First-principles data

crystal; symmetry; case; functional; remark; valence band maximum below the vacuum level [eV]
Al6Te2SSe3; -; 2D sheet; DFT-PBE; doubtful; 5.65
BaNCSCl(0 1 0) surface; P2_1/m; 9.1 Å film; RPBE; -; 5.63
CaCl2(1 1 0) surface; Fm-3m; 11.7 Å film; rev-vdW-DF2; -; 6.25
Ga2PSb(11-20) surface; P3m1; 6.2 Å film; DFT-PBEsol; -; 5.07
SnSiO4(1 0 0) surface; P-42_1m; 4.5 Å film; r2SCAN+rVV10; -; 8.40
SiSn; P-6m2; (0001) surface, 21.1 Å film, hydrogen-capped; r2SCAN+rVV10; -; 4.52
MgHgZnTe3; Imm2; (100) surface, 6.7 Å film; DFT-PBE; -; 5.09
In3GaSe3S; Pm; 2D sheet, 1 layer; DFT-r2SCAN; doubtful; 6.21